Computed values

monoclinic O$_2$Zr, $\mathrm{Ga_{Zr}}$, charge 0, spin 1/2, about C1 symmetry, nucleus: Zr with 7 O at 2.03 to 2.28 Å, 2.28 Å from the atom with the most spin | HSE (remark: a lower, rearranged state exists; the isotropic part lacks core polarization) | Zr-91 spin-dipolar hyperfine constant A$_{dip}$ (A∥ = A$_{iso}$ + 2A_dip): 0.62 MHz